formula, functional, B-Cl distance in the transition state (breaking bond) [Å], magnitude of the transition state's imaginary frequency (rigid slab) [cm-1], net Bader charge on the adsorbate in the transition state [e], zero-point correction to the forward barrier [eV]
B–Cl bond scission of BCl* to B* + Cl* over W(110), rev-vdW-DF2, 2.44, 170, -1.06, -0.01
BCl₃(ads) → BCl₂(ads) + Cl(ads) on the Cu(111) surface, rev-vdW-DF2, 2.25, 191, -0.63, -0.02